Computed values

Zn<sub>2</sub>Cu<sub>3</sub>Mg, thin film exposing the (10-10) face, roughly 11 Å in thickness, outermost Cu sites occupied by Ag
functional: HSE06
computed band gap E<sub>g</sub>: 0.0 eV

monoclinic Ga<sub>5</sub>Rh<sub>2</sub> in C2/c
functional: PBEsol
computed band gap E<sub>g</sub>: 0.0 eV

orthorhombic titanium monoboride in Cmcm
functional: HSE06
computed band gap E<sub>g</sub>: 0.0 eV
experiment: TiB (Pnma): band gap 0 eV (a metal, no gap)

monoclinic GaAl<sub>3</sub>S<sub>4</sub>I<sub>4</sub> in Cm
functional: r2SCAN+D3(BJ)
computed band gap E<sub>g</sub>: 1.6 eV

monoclinic Al<sub>2</sub>BiBO<sub>6</sub> in C2
functional: LDA
computed band gap E<sub>g</sub>: 3.5 eV

Ti2Ni3Cu3 in R32, (10-10) surface, 3.9 Å film
functional: PBEsol
computed band gap E<sub>g</sub>: 0.0 eV

wolframite-type indium vanadate, (001)-oriented surface, 9.8 Å thick film
functional: PBEsol+U
computed band gap E<sub>g</sub>: 1.9 eV

SrLaNiO4 in I4mm, (100) surface, 7.6 Å film
functional: HSE06
computed band gap E<sub>g</sub>: 0.0 eV